Computed values

| Formula | Symmetry | System | Functional | Remark | Result |
|---|---|---|---|---|---|
| Co3CuAl2 | P4mm, no. 99 | neutral Cu monovacancy, 24-atom simulation cell | r2SCAN | - | DOS near EF (about ±0.4 eV) 0.716 states/eV per atom; spin polarisation near the Fermi level -51.41 %; net μ_spin per cell 16.03 μB; largest local magnetic moment (spin contribution) 1.656 μB |
| La3Al2Sn2 | Immm, no. 71 | - | r2SCAN | - | volume 29 Å³/atom |
| TaO2F | Imma | Ti substituting for Ta, 1 in 8 | MACE-MPA-0 (machine-learned potential) | - | substitutional energy 1.3 eV |
| MgSnO2 | Pmm2 | sheet, 2 layers | r2SCAN | - | theoretical Eg (direct) 1.848 eV |
| Sr2GeTe4 | Ama2 | neutral Te vacancy (site 2 of 3), 28-atom cell | TPSSh | - | theoretical widest DOS gap near the Fermi level EF 1.079 eV; theoretical energy of the lowest unoccupied state relative to the highest occupied state 1.079 eV |
| Ca4OCl6 | P6_3mc, no. 186 | N-for-O substitution, 1-in-4 replacement | LDA | doubtful: it includes the strain energy of another functional's geometry | substitutional energy 5.9 eV |
| Cu12Al3Ge | Im-3m | - | PBEsol | - | formation energy per atom -0.1 eV atom⁻¹ |
| CeRh2Si2 | I4/mmm, no. 139 | Ir-for-Rh substitution, 1-in-10 replacement | LDA | doubtful: it includes the strain energy of another functional's geometry | substitutional energy 0.1 eV |
| AuCu3 | P6_3/mmc, no. 194 | Li-for-Cu substitution, 1-in-18 replacement | HSE06 | - | DOS near EF (about ±0.4 eV) 0.250 states/eV per atom |
| Sr2Zn5Sn3 | Cmm2, no. 35 | Ca-for-Sr substitution (next to 4 Sn and 12 Zn), 1-in-6 replacement | r2SCAN+SOC | - | DOS near EF (about ±0.4 eV) 0.248 states/eV per atom |
| Ga3P2As | P6_3mc, no. 186 | Cd-for-Ga substitution (next to 1 As and 3 P), 1-in-24 replacement | LDA | doubtful: it includes the strain energy of another functional's geometry | substitutional energy 1.3 eV |
| Hf3GaO | Cmcm, no. 63 | - | r2SCAN | - | formation energy per atom -1.4 eV atom⁻¹ |